DFT results

[PBEsol on r2SCAN+rVV10 geometries] (111)-oriented polar orthorhombic ZrO₂ (space group Pca2_1) between short-circuited (0001)-oriented ruthenium electrodes, 6 cation planes thick, hcp Ru strained to fit the film, abrupt single-domain model, polarization counted from cubic fluorite, with 1 O added for each outermost cation at its top interface, polarized away from the top interface (remark: not checked against measurements; includes any change in the interface's reconstruction): energy relative to the stoichiometric interface (O₂ reference at 0 K, uncorrected) = -2.25 eV per O added